When an ordered monolayer of the carboxylic acid C12H25NO2 (R-COOH → RCOO* + ½ H2, R = 11-aminoundecyl) on bare RuAl(110) is calculated with optB88-vdW on rev-vdW-DF2 geometries (remark: not checked against measurements; r2SCAN+rVV10's magnetism here may be an artefact; a small difference, which magnifies errors), the energy change per molecule added on taking the packing density from 3.19 to 3.99 per nm² (negative if energy is released) is -3.5 eV and the energy change per molecule added on taking the packing density from 3.99 to 5.32 per nm² (negative if energy is released) is -3.1 eV.

We ran TASK on r²SCAN geometries on SiGe (space group F-43m) doped with Be to 1.5×10²¹ cm⁻³ (6.25% substitution of Ge) (neutral dopants arranged periodically in an ordered alloy, fixed undoped r2SCAN cell, without spin-orbit interaction) (remark: not checked against measurements) and found that its distance of E_F below the VB edge (undoped host, equal number of holes, jellium countercharge) is 0.739 eV.

We ran DD-r²SCAN on a B(i) center in cubic BN (spin state with total moment 0 μB for defect charge +1 and 1 μB for defect charge 0, metastable form of the defect at charge +1) and found that its donor level (1+/0) above E_v is 3.10 eV and its donor ionization energy (1+/0) is 3.58 eV.

We ran r²SCAN ΔSCF on a Zn atom (neighbours O at 1.94, 1.98, 2.04 and 2.18 Å; nearest metal In at 3.04 Å; 2.11 Å from the defect) at an O vacancy (charge +2; the missing O was bonded to 2 In, 1 Ga and 1 Zn; nearest metals Ga at 1.6 Å, Zn at 2.1 Å, In at 2.6 Å, In at 2.8 Å and Zn at 3.4 Å) in amorphous phase of In-Ga-Zn-O with 2:1:2 cation stoichiometry (remark: not checked against measurements; a learned potential made the glass; without the cell's charged background, about 0.2 eV higher per unit of positive charge) and found that its Zn 2p core-level binding energy shift relative to the Zn average in the defect-free film is 0.40 eV.

When Ge on Zn's site in zinc-blende ZnSe in F-43m (charge +2, no free-carrier scattering) is calculated with HSE06 (partly with r²SCAN force constants) + T-matrix and Boltzmann transport (remark: the same calculation in r2SCAN missed its lab check on dopants that give free carriers; the defect's scattering is probably a little low; the change in the bonds probably reaches beyond the atoms calculated), the critical defect concentration for a 10% drop in κ_L at 300 K is 3.4e+19 cm^-3 and the critical defect concentration for a 50% drop in κ_L at 300 K is 6.1e+20 cm^-3.

When HCl* dissociation to Cl* + H* on Si-terminated Mo3Si(110) at a preadsorbed N density of 11.8 nm⁻² (supercell area of 1.35 nm²) is calculated with harmonic transition-state theory on optB88-vdW//rev-vdW-DF2 (remark: the same calculation in rev-vdW-DF2 missed its lab check on clean surfaces' barriers; the surface itself rearranges; the layer rearranges into a higher form than its reference, and a lower one may exist; the layer has a lower arrangement that the search missed; counts from the reactant's rearranged layer; the top may be too high, as its layer is in a higher form than the reactant's; may include a further rebuilding of the surface; the barrier may be far too high, as the top wasn't joined to the reactant; no saddle, as the path falls straight to the products), the base-10 logarithm of the per-site reverse rate constant in s⁻¹ at 300 °C and unit coverages is -17.3.

We ran HSE06 on a Ca(Hf)-Sn(Hf) pair in baddeleyite-type HfO2 (charge -1, spin 1/2, about C1 symmetry, nucleus: O with 3 Hf at 2.05 to 2.13 Å, 4.93 Å from the atom with the most spin) (remark: this charge is never the stable one) and found that its smallest-magnitude principal value of the ¹⁷O hyperfine tensor is -0.15 MHz, its principal component of A(¹⁷O) with the second-largest magnitude is -0.25 MHz, its largest-magnitude principal value of the ¹⁷O hyperfine tensor is -8.95 MHz and its core-polarization contribution to the ¹⁷O isotropic hyperfine coupling constant is 2.27 MHz.

When a Zn atom (neighbours O at 1.93, 1.94, 1.99 and 2.05 Å; nearest metal Zn at 2.68 Å; 2.5 Å from the defect) at interstitial H (charge +1; as a hydroxyl; nearest metals Ga at 2.4 Å, Zn at 2.5 Å, Ga at 2.6 Å, Ga at 3.0 Å and Ga at 3.1 Å) in amorphous gallium zinc oxide with an atomic Ga:Zn ratio of 2:1 is calculated with HSE06 on r²SCAN geometries (remark: such values missed their lab check; a learned potential made the glass; the sign means little, as η is near 1), the QCC C_Q for Zn-67 is -18.8 MHz and the EFG asymmetry parameter η is 0.87.

We ran r²SCAN on r²SCAN+rVV10 geometries on intact adsorbed EtSH on bare (10-10) β-Si3N4 (coverage = 0.76/nm2) and found that its adsorbate-induced VL shift vs. the surface before adsorption is -1.26 eV.

We ran r2SCAN on C substituting for N at an undissociated basal screw dislocation in AlN in P63mc (Burgers vector 1/3⟨11-20⟩, line along ⟨11-20⟩, core structure: shuffle set, in the middle of a six-membered ring, one defect per 12.4 Å of line) and found that its d_min(C–X) in bulk, X = any neighboring atom, charge state -1 is 1.89 angstrom and its Löwdin charge of C in the bulk, charge state -1 is -1.24 e.

We ran r²SCAN+rVV10 on EtOH adsorbed on GaAs(100)-(2×2), ending in As dimers with one H each (intact molecule, surface coverage 0.78 nm^-2) and found that its net Bader charge of the adsorbate is -0.04 e and its vacuum-level change caused by the adsorbate is -0.31 eV.

We ran r2SCAN on a Zn atom (with a share of the trapped electrons; neighbours O at 2.01, 2.04 and 2.09 Å; nearest metal In at 2.84 Å; 1.75 Å from the defect) at an O vacancy holding one H (charge -1; as H on metal; the missing O was bonded to 2 In and 2 Zn; nearest metals Zn at 1.8 Å, In at 1.8 Å, Zn at 2.3 Å, In at 2.3 Å and Zn at 3.3 Å) in amorphous indium zinc oxide with an atomic In:Zn ratio of 2:1 (remark: not checked against measurements; a learned potential made the glass; the structure isn't a minimum in HSE06; it may ionize in a larger cell; metals trap two of the electrons, and in HSE06 such forms are almost never as stable as charge +1; without the cell's charged background, about 0.2 eV higher per unit of positive charge; with the core hole its sign may differ) and found that its initial-state Zn 1s binding energy relative to the average for zinc in the defect-free film is 0.71 eV and its change in the atom's initial-state Zn 1s binding energy on introducing the defect is 0.77 eV.

We ran PBEsol ΔSCF on r²SCAN geometries on a La(Zr)-Y(Hf) pair in ordered Hf0.5Zr0.5O2 in Pc (polar orthorhombic phase, Hf and Zr in alternate (001) planes, charge 0, atom: O with 1 Hf at 2.06 Å, 1 Zr at 2.15 Å, 1 La at 2.27 Å and 1 Y at 2.29 Å, 2.3 Å from the defect) (remark: such values missed their lab check) and found that its O 1s XPS chemical shift vs. the equivalent site in the defect-free crystal is -0.34 eV and its O 1s BE shift referenced to the mean over O sites in the pristine host is -0.11 eV.

We ran ωB97M-V//ωB97X-D3(BJ) on the gas-phase dissociative ionization e⁻ + TiF(NMe2) → TiF + NMe2⁺ (rearranged) + 2 e⁻ (remark: not checked against measurements) and found that its 0 K thermochemical threshold energy is 9.20 eV.

We ran optB88-vdW//rev-vdW-DF2 on MoCl4 on Si-terminated tetragonal MoSi2(112) with 4.0 N(CH3)2 nm⁻² preadsorbed (supercell area of 1.24 nm²) (remark: a rough estimate, and no saddle; the path's top lies elsewhere) and found that its barrier to passage of the molecule through the surface layer, measured from the gas phase is 0.11 eV.

We ran r²SCAN ΔSCF on Si on P's site in zinc-blende GaP in F-43m (charge -1, atom: Ga with 1 Si at 2.35 Å and 3 P at 2.37 Å, 2.3 Å from the defect) (remark: such values missed their lab check, which had only other elements; one k-point can split like atoms by about 0.3 eV) and found that its Ga 2p binding energy shift with respect to the pristine bulk is -0.75 eV, its initial-state Ga 2p binding-energy shift with respect to the pristine crystal is -0.68 eV and its screening contribution to the Ga 2p binding-energy shift with respect to the pristine crystal is -0.07 eV.

When SiH3Cl* dissociation to SiH2Cl* + H* on the (10-12) face of Si-terminated NbSi2 carrying 7.8 CH3O per nm² (supercell area of 1.53 nm²) is calculated with rev-vdW-DF2 (remark: this method missed its lab check on clean surfaces' barriers; the surface itself rearranges; the layer rearranges into a higher form than its reference, and a lower one may exist; the barrier may be far too high, as the top wasn't joined to the reactant; no saddle, as the path falls straight to the products), the maximum energy along the proposed path relative to the separately adsorbed products is 0.80 eV and the top of the proposed energy profile, with the gas-phase reactant as the zero of energy is 0.57 eV.

We ran RPBE on diffusion of the pair of substitutional Ru and a vacancy on Al sites along the Σ5 (310)[001] symmetric tilt grain boundary in CsCl-type IrAl (remark: not checked against measurements; not relaxed in its magnetic state) and found that its defect segregation energy with respect to bulk IrAl (negative = bound) is -0.75 eV.

When the cleavage of the Si–Si bond in the Si cluster model SiF3-SiH(SiH3)2 by aqueous HF2⁻ (3 additional explicit H₂O, etchant at 1 mol L⁻¹, associative reaction path) is calculated with r²SCAN-D4/SMD//B3LYP-D4 (remark: this method missed its lab check), the ΔG_RC relative to isolated reactants (T = 25 °C) is 20.0 kJ/mol, the free energy of intermediate 1 (adduct) at 25 °C with respect to the separated reactants is -26.6 kJ/mol, the G(TS2) − G(separated reactants) for the Si–F bond-forming and H-transfer step at 25 °C is -2.2 kJ/mol, the relative Gibbs energy of the adduct INT2 (25 °C, separated reactants as zero) is -20.5 kJ/mol, the Gibbs energy of the third transition state relative to the separated reactants (Si-Si breaks and 2 H transfers, 25 °C) is 13.0 kJ/mol and the Gibbs energy ΔG of the post-reactive complex relative to the reactants at infinite separation (25 °C) is -139.2 kJ/mol.

When the complexation reaction [Rh(H2O)6]³⁺ + C2H7NO = [Rh(C2H7NO)(H2O)4]³⁺ + 2 H2O in water (ligand, in any protonation state: ethanolamine) is calculated with ωB97M-V/C-PCM//B3LYP-D4 with no outer waters (remark: the same calculation in ωB97M-V/SMD missed its lab check; a structure keeps a stray imaginary mode), the log₁₀ K_bind (25 °C) is 22.4.

We ran r²SCAN+rVV10 on the reaction N2H4 → NH2* + NH2* (dissociative adsorption) on bare Cu(110) facet (1.08 nm² supercell) (remark: a structure isn't fully relaxed) and found that its ZPE correction to the activation barrier, relative to the adsorbed state is -0.16 eV and its ΔE_ZPE of the TS with respect to the separated reactants is -0.07 eV.

We ran r²SCAN + Landauer transport on Mg at the [1-10] Σ19 (331) symmetric tilt GB in fcc Al (substituted for Al, areal solute concentration 1.15 atoms/nm²) (remark: this method missed its lab check on pure metals' clean boundaries; may not be converged) and found that its segregation-induced change in GB specific resistance is 0.022 fΩ m², its specific resistance is 0.396 fΩ m², its mean electron reflectivity is 35.2 % and its Landauer conductance divided by cross-sectional area is 0.8897 ×10¹⁵ S/m².

We ran HSE06 on a Bi(Si)-Cl(i) pair in diamond cubic Si in Fd-3m (lowest formation energy configuration for each q) and found that its lowest principal elastic dipole moment at charge 0 (positive sign: defect expands the lattice) is 15.3 eV, its intermediate principal elastic dipole component, charge 0 (sign convention: positive = expansive) is 15.3 eV and its largest principal value of the elastic dipole tensor in charge state 0 (positive for lattice expansion) is 29.1 eV.

We ran binary-encounter-Bethe (BEB) theory on G0W0 levels//ωB97X-D3(BJ) on gaseous MnEt(CO)4 (name: tetracarbonyl(ethyl)manganese) (remark: not checked against measurements) and found that its electron collisional ionisation rate coefficient in a Maxwellian plasma with kT_e = 2 eV is 6.4e-16 m³/s, its electron collisional ionisation rate coefficient in a Maxwellian plasma with kT_e = 3 eV is 4.2e-15 m³/s, its electron collisional ionisation rate coefficient in a Maxwellian plasma with kT_e = 5 eV is 2.5e-14 m³/s and its electron collisional ionisation rate coefficient in a Maxwellian plasma with kT_e = 10 eV is 1.3e-13 m³/s.